Calculated properties

hybrid DFT (HSE06) gives a Si vacancy near the interface of pseudomorphic Si0.75Ge0.25 on Si(001) (7.6 Å into the Si0.75Ge0.25 from interface 1, at a site bonded to 1 Ge + 3 Si) (remark: one site in one model; one charge is only metastable; this method missed its lab check) a vertical level above valence band of Si0.75Ge0.25 (charge +2 to +1) of -0.06 eV, a relaxation energy after the vertical transition (charge +2 to +1) of 0.13 eV and a mass-weighted displacement ΔQ between the charge states (+2/+1) of 3.2 amu^½ Å.
r2SCAN+rVV10 gives the etch step (*O)SiF3 + HBr(g) → *OH + SiBrF3(g) (HBr breaking the last Si-O back bond; once the site has reacted with 1 HF) on α-quartz SiO2(0001) slab at a geminal hydroxyl coverage of 9.7 OH/nm² (1.44 nm² surface cell) a highest occupied level of the slab (before the step, relative to vacuum) of -8.18 eV, a lowest unoccupied level of the slab (before the step, relative to vacuum) of -1.92 eV and a change in the cell's outward dipole (at the transition state, from the surface before the step) of -0.14 e Å.
hybrid DFT (HSE06) predicts that orthorhombic La2Sn5 (Cmmm) (geometry optimized at the r²SCAN level, axis convention a < c < b) has a product ρλ of resistivity and mean free path (constant mean free path, along a) of 21.1 ×10⁻¹⁶ Ω m², a product ρλ of resistivity and mean free path (constant mean free path, along b) of 43.0 ×10⁻¹⁶ Ω m², a product ρλ of resistivity and mean free path (constant mean free path, along c) of 23.9 ×10⁻¹⁶ Ω m² and a product ρλ of resistivity and mean free path (constant mean free path, from the conductivity's mean over directions) of 26.7 ×10⁻¹⁶ Ω m².
r2SCAN+rVV10 gives an inhibitor layer of (dimethylamino)trimethylsilane (bound by SiMe3(NMe2) → SiC3H9* + C2H6N*) on clean C54-TiSi2(001) surface (1.57 nm² supercell) (remark: this method missed its lab check on layers' densities and losses; the slab has a lower form) a reaction energy per added molecule (from 0 to 0.6 per nm²) of -1.38 eV and a reaction energy per added molecule (from 0.6 to 1.3 per nm²) of -1.20 eV.
PBEsol + Landauer transport gives bcc Mo with interstitial O at its asymmetric 48.9° Σ51 grain boundary (1 -4 0)/(-10 -2 7) (site ranked 102 of 121 by stability with a machine-learned interatomic potential (1 = most stable), 0.81 solute atoms/nm²) (remark: the same calculation in r2SCAN missed its lab check on pure metals' clean boundaries) a specific resistance added to the clean boundary's of 0.048 fΩ m², a specific resistance of 1.03 fΩ m², a mean electron reflection probability (incident from the (1 -4 0) grain) of 57.4 %, a mean electron reflection probability (incident from the (-10 -2 7) grain) of 55.2 % and a Landauer conductance per area of 0.5472 ×10¹⁵ S/m².
PBE0-D3(BJ)/SMD//B3LYP-D4 gives Si-N hydrolysis in Si(OSiH3)(NH2)2-NHSiH3 (SiON cluster model, aqueous, H3PO4-assisted) (with 3 extra explicit water molecules and 1 M etchant, via an associative route) (remark: this method missed its lab check) a Gibbs energy of the reactant complex relative to the separated reactants (25 °C) of -7.1 kJ/mol, a Gibbs energy of the first intermediate relative to the separated reactants (adduct, 25 °C) of -23.0 kJ/mol, a Gibbs energy of the second transition state relative to the separated reactants (2 H transfers, 25 °C) of -19.4 kJ/mol, a Gibbs energy of the second intermediate relative to the separated reactants (adduct, 25 °C) of -54.4 kJ/mol, a Gibbs energy of the third transition state relative to the separated reactants (Si-O forms, 25 °C) of -4.6 kJ/mol and a Gibbs energy of the third intermediate relative to the separated reactants (adduct, 25 °C) of -39.9 kJ/mol.
rev-vdW-DF2//r2SCAN+rVV10 gives the removal of one surface atom as GeBr4(g) on Si0.5Ge0.5(100)-(2×1) with one H on each dimer atom, after exchanging 3.3 H per nm² for Br (1.23 nm² surface cell) (remark: not checked against measurements; an upper bound; one random arrangement of the alloy) a removal energy (at the easiest site found, with any ligands taken from the surface) of 7.02 eV.
harmonic transition-state theory on rev-vdW-DF2 gives the reaction CNH* → CN* + H* on Ni/Si-terminated NiSi(111) (remark: this method missed its lab check on barriers) a log10 of the forward rate constant in s⁻¹ (200 °C) of 2.3, a log10 of the forward rate constant in s⁻¹ (300 °C) of 4.2, a log10 of the forward rate constant in s⁻¹ (400 °C) of 5.5 and a log10 of the backward rate constant in s⁻¹ (300 °C, per site at unit coverages) of 1.2.
DFT (r2SCAN) predicts that Cl_i in a-In-Ga-Zn-O (In:Ga:Zn = 1:4:1) (at a site where it rests at charge -1 as a chloride ion, with Cl bonded to Ga at 2.29 Å, Fermi level at the conduction band minimum, against ½Cl2) (remark: a learned potential made the glass; not checked against measurements; one site in one model) has a formation energy (charge -1) of -0.79 eV.
r2SCAN+rVV10 predicts that a single Sb atom adsorbed on Cu(111) has a distance to the nearest Cu atom (at the easiest hop's saddle) of 2.47 Å, a height above the clean surface's outermost atom (at the easiest hop's saddle) of 1.99 Å, a Bader charge (at the easiest hop's saddle) of 0.06 e and a magnitude of its Hirshfeld spin moment (at the easiest hop's saddle) of 0.00 μB.
PBEsol + defect scattering theory predicts that the V_Al defect in tetragonal Al4Ca (I4/mmm) (Al site, Wyckoff 4e) (remark: not checked against measurements) has a residual resistivity in the dilute limit (averaged over directions) of 13.4 μΩ cm per at.%.
PBE0-D3(BJ)/SMD//B3LYP-D4 gives Si–N bond cleavage in the silicon oxynitride cluster model Si(OSiH3)3-NHSiH3 by HF2⁻ in aqueous solution (with 3 extra explicit water molecules and 1 M etchant, via an associative route) (remark: this method missed its lab check) a Gibbs energy of the reactant complex relative to the separated reactants (25 °C) of 29.7 kJ/mol, a Gibbs energy of the first transition state relative to the separated reactants (Si-F forms, 25 °C) of 54.5 kJ/mol, a Gibbs energy of the first intermediate relative to the separated reactants (adduct, 25 °C) of 37.3 kJ/mol, a Gibbs energy of the second transition state relative to the separated reactants (H transfer, 25 °C) of 48.4 kJ/mol, a Gibbs energy of the second intermediate relative to the separated reactants (adduct, 25 °C) of 20.4 kJ/mol and a Gibbs energy of the third transition state relative to the separated reactants (Si-N breaks, 25 °C) of 33.2 kJ/mol.
DFT (PBEsol) gives orthorhombic PRhZr (Pnma) (r2SCAN-relaxed structure, b < a < c) a ballistic conductance per area (across the (111) plane) of 0.0573 ×10¹⁵ S/m².
TASK gives a Si vacancy with added H near the interface of HfO2/SiO2 on Si0.75Ge0.25(001) strained to Si (3.1 Å into the Si0.75Ge0.25 from interface 1, the upper (001) face of Si0.75Ge0.25 against SiO2) (remark: one site in one model; one charge is only metastable; the same calculation in HSE06 missed its lab check) a transition level above valence band of Si0.75Ge0.25 (+1/0) of -0.16 eV and a transition level above valence band of Si0.75Ge0.25 (-1/-2) of 1.24 eV.
hybrid DFT (HSE06) gives the (V_C–H_i) defect complex in cubic carbon (Fd-3m) (charge -2, spin 1/2, about Cs symmetry, nucleus: C with 4 C at 1.53 to 1.55 Å, 2.43 Å from the atom with the most spin, mean of 4 alike) an isotropic ¹³C hyperfine coupling a of 20.2 MHz, an axial ¹³C hyperfine coupling b (A∥ = a + 2b) of 2.61 MHz, a net spin on the atom (in its Voronoi cell) of 0.020 electrons, a net s spin on the atom (in its PAW sphere) of 0.003 electrons and a net p spin on the atom (in its PAW sphere) of 0.013 electrons.
r2SCAN+rVV10 gives polar o-HfO2 with 12.5% of the cations replaced by Ce ((111) film, -2% biaxial strain, one Hf28Ce4O64 SQS) a volume per cation site of 33.42 Å³, a mean polar displacement of the anions from their fluorite sites of 0.274 Å and a mean in-plane stress (positive if tensile) of -7.8 GPa.
CCSD(T)//ωB97X-D3(BJ) gives the formation of RhH(CH3)Cl(CO)2 from RhCl(CO)2 and CH4 by gas-phase oxidative addition (remark: the same calculation in ωB97M-V missed its lab check on transition metals' reaction enthalpies) a reaction enthalpy at 298 K of 44.7 kJ/mol.
ωB97M-V//ωB97X-D3(BJ) gives the gas-phase dissociative electron attachment e⁻ + GeCl3(NEt2) → GeCl3⁻ + NEt2 (remark: not checked against measurements) a thermochemical threshold energy at 0 K of -0.85 eV.
r2SCAN on r2SCAN+rVV10 geometries predicts that a C atom (in CO; bonded to O, and to 2 Ru and Al of the surface) of reacted Cr(CO)6 (split into C5CrO5 (on Al and Ru) and CO (on Al and Ru)) on clean (110) surface of RuAl (adsorbed at an areal density of 1.00/nm²) (remark: other products may be lower) has a Bader charge of C (ground state) of 0.55 e, a Bader charge of C (with the core hole, counting its charge) of -0.12 e and an adsorbate's gain of Bader electrons with the core hole (which overstates the charge transfer) of 1.10.
DD-RSH-CAM predicts that Pd on Y's site in cubic Y2O3 (Ia-3) (on the 8a site with 6 O neighbours at a mean 2.28 Å) (remark: a charge may not be stable) has an emission width at 300 K (electron capture at charge 0) of 0.85 eV.
HSE06 on r2SCAN geometries predicts that an In atom (neighbours O at 2.09, 2.10, 2.12, 2.23 and 2.36 Å; nearest metal In at 3.07 Å; 4.68 Å from the defect) at an O vacancy (charge +1; the missing O was bonded to 3 In and 1 Ga; nearest metals Ga at 1.8 Å, In at 2.3 Å, In at 2.4 Å, In at 3.2 Å and In at 3.7 Å) in amorphous In-Ga oxide (In:Ga = 3:1) (remark: not checked against measurements; a learned potential made the glass; it may ionize in a larger cell; this method's Ga and In couplings were 30 to 70% too small in two measured radicals; the isotropic part lacks core polarization; this form is never the stable one in HSE06) has an isotropic ¹¹⁵In hyperfine coupling of 129 MHz, a principal ¹¹⁵In hyperfine value (smallest in size) of 125 MHz, a principal ¹¹⁵In hyperfine value (middle in size) of 126 MHz and a principal ¹¹⁵In hyperfine value (largest in size) of 135 MHz.
r2SCAN+rVV10 predicts that the reaction Si-OH + HCl → Si-Cl + H2O of one molecule with one Si-OH bond in amorphous Si36O75H6 cell representing SiO2 with one OH per six silicon atoms (at one 1.61 Å bond picked for a low transition state, with the attacked Si bonded to 4 O, and the leaving O to 1 H and 1 Si at an angle of 125° to the bond, with the molecule beside it, before it reacts) (remark: the glass is a bond-switching model) has a distance from the attacked Si to the leaving O of 1.61 Å, a distance from the attacked Si to the molecule's Cl of 4.49 Å, a distance from the molecule's Cl to the transferred H of 1.29 Å and a distance from the leaving O to the transferred H of 3.65 Å.
HISS gives an O vacancy near the interface of orthorhombic Hf0.5Zr0.5O2(100) on amorphous SiO2 (1.8 Å into the orthorhombic Hf0.5Zr0.5O2 from interface 1, total charge 0, reaction: the O vacancy + H2 → 2 H on its cations) (remark: one path at one site in one model; an end point may not be fully relaxed; more than one step, with one saddle converged; the path dips below its end; not checked against measurements) a reverse barrier of 1.78 eV.
DFT (r2SCAN) predicts that O at the coincidence interface of Mo(110) with N-terminated TiN(111) (one solute atom per 0.98 nm², matched at 14:13 surface cells, rotated by 0.8°, TiN strained by 0.2% and -2.7%) (remark: not checked against measurements; an idealized interface, with no sites tried inside the TiN; the fracture surfaces are metastable) has a free-surface segregation energy from an interstitial site in bulk Mo (negative if bound) (solute on the Mo fracture surface) of -4.50 eV.